Calculated properties

Q: What does DFT (PBE) give for InCu₃O₂ in Cmme?
A: The calculated bandgap is 0.00 eV.